| Crystal | Case | Theory | Remark | ⁹¹Zr anisotropic hyperfine coupling constant b (A∥ = a + 2b) [MHz] |
|---|---|---|---|---|
| monoclinic ZrO₂ | pair made of a substitutional hafnium impurity at the zirconium site and a substitutional lanthanum impurity at the zirconium site (Hf_{Zr}–La_{Zr}), charge 0, spin 1/2, about C1 symmetry, nucleus: Zr with 7 O at 2.03 to 2.33 Å, 3.9 Å from the atom with the most spin | DD-PBE0 on HSE06 geometries | a lower, rearranged state exists; the isotropic part lacks core polarization | -3.51 |